DFT results

* Si vacancy near the Al$_2$O$_3$/Si(001) interface, 3.0 Å into the Si from interface 2, the lower (001) face of Si against Al2O3, at a site bonded to 4 Si: HSE06 hybrid DFT (remark: one site in one model; a nearby site is lower; a lower state of another sort isn't counted; a broken-symmetry spin state; this method missed its lab check) optical (vertical) transition level ε$_{opt}$(+1→0) above the valence band edge of Si 0.22 eV, energy gained by relaxing the defect in charge state 0 from the geometry of charge state +1 0.20 eV, optical (vertical) transition level ε$_{opt}$(0→+1) above the valence band edge of Si -0.14 eV, energy gained by relaxing the defect in charge state +1 from the geometry of charge state 0 0.16 eV, mass-weighted structural difference between the equilibrium geometries in charge states +1 and 0 2.3 amu^½ Å
* an N vacancy near the interface of Si4O5N2 on Si(001), 1.7 Å into the amorphous Si4O5N2 from interface 1, at a site bonded to 3 Si: HSE06 hybrid DFT (remark: one site in one model; the carrier is trapped on other atoms nearby; its rebonding leaves an atom further out short of a bond; this method missed its lab check; includes rebonding) optical (vertical) transition level ε$_{opt}$(0→+1) above the valence band edge of Si 0.07 eV, energy gained by relaxing the defect in charge state +1 from the geometry of charge state 0 0.63 eV, mass-weighted structural difference between the equilibrium geometries in charge states +1 and 0 17.1 amu^½ Å